Within r2SCAN+D3(BJ), Kr (Fm-3m) (at 4 GPa) is found to have a calculated E_gap of 8.41 eV. As measured, Kr (solid, Fm-3m) at ambient pressure has a band gap of 11.6 eV (single crystal).
Ti4PtS10 (C2/m) was studied in evGW@r2SCAN, where its calculated E_gap equals 1.22 eV.
Within DFT (PBEsol), Sn7C (Pmm2) is found to have a calculated E_gap of 0.00 eV.
Within r2SCAN meta-GGA, CrGa (P213) (remark: not the ground state; doubtful) is found to have a calculated E_gap of 0.00 eV.
In4BNP4 (R3m) (-3.6% [0001] uniaxial strain, lateral dimensions fixed) was studied in N12, where its calculated E_gap equals 0.00 eV.
AgIrS2 (P-3m1) (at the lattice parameters of NaIrS2) was studied in GW (G₀W₀@HSE06), where its calculated E_gap equals 1.30 eV.
Within HSE06 hybrid DFT, InAu2SnBi (C2/m) is found to have a calculated E_gap of 0.00 eV.
In4GaBN6 (P3) was studied in DFT (PBEsol), where its calculated E_gap equals 0.28 eV.